DFT results

According to r2SCAN, a neutral Fe-on-Nb antisite in TiNbFe4 [F-43m] (24-atom cell, from the pure elements) (remark: doubtful) has an E_form of 0.03 eV.
According to LDA, a neutral Ge-on-Tl antisite in Tl2MnGeCl6 [R-3] (30-atom cell, from the pure elements) (remark: not the ground state; doubtful: it includes the strain energy of another functional's geometry) has an E_form of 2.67 eV.
At the rVV10 level, a neutral Se-on-Te antisite (site 1 of 6) in WMo3Se2Te6 [Cm] (24-atom cell, from the pure elements) shows an E_form of -0.58 eV.
According to HSE06, H_i[0] in HfIrCu4 [F-43m, No. 216] (24-atom cell, from the pure elements) (remark: doubtful: it includes the strain energy of another functional's geometry) has an E_form of -0.17 eV.
According to optPBE-vdW, V_Ag[0] (site 4 of 5) in Ag12Zn3Ga [P4/mmm, No. 123] (32-atom cell, from the pure elements) (remark: doubtful: it includes the strain energy of another functional's geometry) has an E_form of 0.35 eV.
According to HSE06, V_As[0] (site 2 of 3) in Sr2Cu3NiAs4 [P-4m2, No. 115] (30-atom cell, from the pure elements) (remark: doubtful: it includes the strain energy of another functional's geometry) has an E_form of 0.49 eV.
At the PET-MAD-S 1.6 (machine-learned potential) level, V_Te[0] in TiTe [P4/nmm, No. 129] (32-atom cell, Ti-rich) (remark: doubtful: it includes the strain energy of another functional's geometry) shows an E_form of 1.11 eV.
According to HSE06+D3(BJ), Al_As[0] in AlAsSe3 [C2/m, No. 12] (30-atom cell, from the pure elements) (remark: doubtful: it includes the strain energy of another functional's geometry) has an E_form of -1.63 eV.
According to LAK, a neutral Sb-on-As antisite (next to 4 Al) in GaAl3As2Sb2 [R3m] (32-atom cell, from the pure elements) (remark: doubtful: it includes the strain energy of another functional's geometry) has an E_form of 0.81 eV.
According to r²SCAN+SOC, V_Pt[0] (4-fold site) in La2Pt3AgGe4 [P-4m2, No. 115] (30-atom cell, from the pure elements) (remark: doubtful: it includes the strain energy of another functional's geometry) has an E_form of 1.75 eV.
At the PET-MAD-S 1.6 (machine-learned potential) level, V_P[0] in Sc3P [Pnma, No. 62] (32-atom cell, Sc-rich) shows an E_form of 0.72 eV.
At the PBEsol level, V_Sn[0] (site 1 of 2) in ordered Sn0.75Ge0.25O2 [C222, No. 21] (36-atom cell, from the pure elements) shows an E_form of 11.52 eV.
According to PBEsol, Au_Ag[0] in Au3Ag2Bi3 [P63/mcm, No. 193] (32-atom cell, from the pure elements) has an E_form of 0.03 eV.
At the HSE06 level, a neutral O interstitial in VCr3 [P4/mmm] (32-atom cell, V-rich) (remark: doubtful: it includes the strain energy of another functional's geometry) shows an E_form of -1.52 eV.
According to r2SCAN, H_i[0] in AgBiW2O8 [I-4, No. 82] (24-atom cell, from the pure elements) has an E_form of 1.25 eV.
According to SG4, a neutral Pb-on-Sn antisite in Pb3Sn2SSe4 [I4/mmm] (30-atom cell, from the pure elements) has an E_form of -0.11 eV.